DFT results

Y2Mo3Si4 (P21/c) by r²SCAN -> formation energy -0.7 eV atom⁻¹
KSbO2 (C2/c) by rev-vdW-DF2 -> formation energy -1.6 eV atom⁻¹
NaAu2 (Fd-3m) by r²SCAN -> formation energy -0.4 eV atom⁻¹
RbAuC4 (Fmmm) by r2SCAN+rVV10 -> formation energy -0.1 eV atom⁻¹
Na3Ti2TcO9 (P21/c) by r²SCAN -> formation energy -2.4 eV atom⁻¹
ThSiSe (I4/mmm) by r²SCAN -> formation energy -1.3 eV atom⁻¹
KBP2O7 (P-1) by r2SCAN+rVV10 -> formation energy -2.5 eV atom⁻¹
NiAs-type FeN (P63/mmc) by r²SCAN -> formation energy 0.0 eV atom⁻¹